Calculated properties

beta-gallium oxyhydroxide; r2SCAN; Kurtz–Perry effective second-harmonic generation coefficient dKP: 0.75 pm/V; maximum SHG coefficient d for parallel pump and harmonic polarizations: 1.09 pm/V; Miller's delta: 0.041 pm/V